{"compound": "Ti4GaC2As", "space_group": "P-6m2", "method": "HSE06 hybrid DFT", "remark": "doubtful: it includes the strain energy of another functional's geometry", "formation energy [eV/atom]": -1.0}